DFT results

Formula, Case, Method, "Nearest C–B distance (C in the molecule, B in the sheet) [angstrom]", "Nearest C–O distance (C in the molecule, O in the sheet) [angstrom]", Longest C-O bond length in the molecule [Å], Largest atomic shift in the 2D host lattice [angstrom], net spin moment [Bohr magnetons]
single CO2 molecule on freestanding monolayer h-BN with a pore formed by removing one N atom and its three neighbors and replacing the 6 edge atoms with O, in the van der Waals well, r2SCAN+rVV10, 3.31, 3.15, 1.171, 0.08, 0.00